DFT results

MgZn3S3Se [R3m], (11-20)-oriented surface, 7.9 Å film
functional: PET-OMAD-S (machine-learned potential)
surface energy: 0.45 J/m2

PdNiSi2 [P21/m], (010)-oriented surface, 6.7 Å film
functional: DFT (r2SCAN)
remark: doubtful: it includes the strain energy of another functional's geometry
surface energy: 1.74 J/m2

SnGe2Se3 [Cm], (010)-oriented surface, 8.0 Å film
functional: DFT-PBEsol
surface energy: 0.28 J/m2

AgAl [R-3m], (10-11) surface, 10.2 Å film
functional: PW91
surface energy: 0.87 J/m2

RuSeTe [Pmn21], (100)-oriented surface, 9.9 Å film
functional: BLYP
remark: doubtful: it includes the strain energy of another functional's geometry
surface energy: 0.74 J/m2

Pt2SnSi [Pmn21], (100)-oriented surface, 5.4 Å film
functional: DFT (r2SCAN)
remark: doubtful: it includes the strain energy of another functional's geometry
surface energy: 1.27 J/m2

CoFe [Imma], (001)-oriented surface, 7.9 Å film
functional: MEAM (force field)
surface energy: 2.46 J/m2

Ge2N2O [Cmc21], (110) surface, 19.7 Å film
functional: optB86b-vdW
remark: doubtful: it includes the strain energy of another functional's geometry
surface energy: 1.51 J/m2